When MnCuBaSe3 (110) (Cmcm, orthorhombic) (film 3.8 angstroms in thickness) is calculated with r2SCAN, the total magnetic moment per atom is 0.7 μB per atom.
When the (100) surface of Cu2Ru3O8 (C2/m) (14.1 Å film) is calculated with r2SCAN, the total magnetic moment per atom is 0.2 μB per atom.
When a (001)-oriented surface of manganese disilicide (MnSi2) (I4/mmm, tetragonal) (film 7.3 angstroms in thickness) is calculated with HSE06, the total magnetic moment per atom is 0.9 μB per atom.
When IrCo3 (P-6m2) is calculated with HSE06, the total magnetic moment per atom is 1.6 μB per atom.
We ran PBEsol on Co3Cu4 (Imm2) and found that its total magnetic moment per atom is 0.7 μB per atom.
When Cu7Co (010) (P2_1/m, monoclinic) (film 5.0 angstroms in thickness) is calculated with HSE06 (remark: doubtful: the result may owe much to the strain of another method's geometry), the total magnetic moment per atom is 0.3 μB per atom.
When Ir2YO6 (11-20) (P-31m, trigonal) (film 5.2 angstroms in thickness) is calculated with HSE12s (remark: not the ground state), the total magnetic moment per atom is 0.3 μB per atom.
We ran mTASK on Bi2AuSm (P4/nmm, tetragonal) and found that its total magnetic moment per atom is 1.5 μB per atom.
We ran PBEsol on La2CoPtO6 (P21/c) and found that its total magnetic moment per atom is 0.3 μB per atom.
We ran HSE06 on MgZnVO4 (Imma) and found that its total magnetic moment per atom is 0.1 μB per atom.
We ran PBEsol on Al5Co2Ta (100) (I4/mmm, tetragonal) (film 5.8 angstroms in thickness) and found that its total magnetic moment per atom is 0.1 μB per atom.
When the (100) surface of VCo4Ga3 (I4/mmm) (4.0 Å film) is calculated with PBEsol, the total magnetic moment per atom is 0.0 μB per atom.
When NiCoCa2O2 (I-42m, tetragonal) is calculated with r2SCAN, the total magnetic moment per atom is 0.2 μB per atom.
When CoIrLaO6 (11-20) (P312, trigonal) (film 7.6 angstroms in thickness) is calculated with PBEsol, the total magnetic moment per atom is 0.2 μB per atom.
When CoFe8 (I4/mmm, tetragonal) is calculated with r2SCAN, the total magnetic moment per atom is 2.5 μB per atom.
When CrMn4RbS8 (Cm, monoclinic) is calculated with PBEsol, the total magnetic moment per atom is 0.8 μB per atom.
When Ga5FeRu4 (P4/mmm, tetragonal) is calculated with LDA, the total magnetic moment per atom is 0.1 μB per atom.
When InCo8 (001) (I4/mmm, tetragonal) (film 5.3 angstroms in thickness) is calculated with r2SCAN, the total magnetic moment per atom is 1.6 μB per atom.
When the (11-20) surface of Ir3Co4 (R-3m) (5.2 Å film) is calculated with r2SCAN, the total magnetic moment per atom is 1.3 μB per atom.
We ran LDA+U on CoSb2O3Br2 (P-1, triclinic) (remark: not the ground state) and found that its total magnetic moment per atom is 0.4 μB per atom.
When the (100) surface of MgCe2Ni2 (P4/mbm) (3.7 Å film) is calculated with r2SCAN, the total magnetic moment per atom is 0.5 μB per atom.
When a two-dimensional crystal of MnS6F2 (C2/m, monoclinic) (2-layer) is calculated with r²SCAN+D3(BJ) (remark: not the ground state), the total magnetic moment per atom is 0.6 μB per atom.
We ran PBEsol on Pb2FeLiO6 (001) (C2/c, monoclinic) (film 8.5 angstroms in thickness) (remark: not the ground state) and found that its total magnetic moment per atom is 0.3 μB per atom.
We ran LDA on RhIr2Cr (100) (Ama2, orthorhombic) (film 8.5 angstroms in thickness) (remark: doubtful) and found that its total magnetic moment per atom is 0.1 μB per atom.
We ran r2SCAN on RuTaO4 (110) (I4_1md, tetragonal) (film 9.6 angstroms in thickness) and found that its total magnetic moment per atom is 0.2 μB per atom.
We ran PBEsol on Eu2Rh2Al8SiGe3 (I4mm) and found that its total magnetic moment per atom is 0.9 μB per atom.
When the (100) surface of Sr2CuWO6 (I4/m) (8.0 Å film) is calculated with HSE06, the total magnetic moment per atom is 0.1 μB per atom.
We ran HISS on AlNi5 (P-62m, hexagonal) and found that its total magnetic moment per atom is 0.5 μB per atom.
When Co2RbSe2 (101) (I4/mmm, tetragonal) (film 7.4 angstroms in thickness) is calculated with PBEsol, the total magnetic moment per atom is 0.0 μB per atom.
We ran PBEsol on PtV2Si2 (100) (P4/mbm, tetragonal) (film 12.4 angstroms in thickness) and found that its total magnetic moment per atom is 0.2 μB per atom.
When V2Pb3SrO8 (Amm2, orthorhombic) is calculated with r2SCAN, the total magnetic moment per atom is 0.1 μB per atom.
When YNpH4 (P4/mmm) is calculated with r2SCAN (remark: doubtful: the cells may be in different spin or electronic states, so their differences needn't come from the stated change), the total magnetic moment per atom is 0.7 μB per atom.